DFT results

According to vdW-DF2, an ultrathin sheet of MoSSe (Imm2) (2-layer slab) has a calculated minimum direct band gap of 1.480 eV.
At the PBE0@PBE level, Cd<sub>3</sub>SeTe<sub>2</sub> (P3m1) shows a calculated minimum direct band gap of 1.606 eV.
At the r2SCAN meta-GGA level, Cd<sub>4</sub>S<sub>2</sub>SeTe (Cm) shows a calculated minimum direct band gap of 0.881 eV.
At the HSE06@PBE level, an ultrathin sheet of SnPtSe<sub>4</sub> (P2<sub>1</sub>/m) (1 layer thick) shows a calculated minimum direct band gap of 1.797 eV.